rhombohedral CsOsF6 in R-3m, no. 166
functional: DFT-HSE06
effective mass of electrons: 5.30 m_0